First-principles data

Within mBEEF, the Ba₄InO(001) surface (space group I4₁/a, tetragonal) (18.0-Å-thick slab) (remark: doubtful: it includes the strain energy of another functional's geometry) is found to have an E_surf of 0.3 J/m2.
Within HSE06, the Be₆NiZn(112̄0) surface (space group R3̄m, rhombohedral) (7.3-Å-thick slab) (remark: doubtful: it includes the strain energy of another functional's geometry) is found to have an E_surf of 1.8 J/m2.
A neutral Ga vacancy in PdCuGaO4 (space group Imma) (28-atom cell) was studied in r²SCAN+D3(BJ)-ATM, where its total spin magnetic moment of the cell equals 3 Bohr magnetons and its max. atomic spin moment m_s equals 0.536 Bohr magnetons.
Within r2SCAN, the CaMgNi₂In₄(010) surface (space group Amm2, orthorhombic) (6.3-Å-thick slab) is found to have a mean nearest-neighbour distance of 2.639 Å, a film thickness (nucleus to nucleus) of 4.443 Å and a minimum distance between any two atoms of 2.555 Å.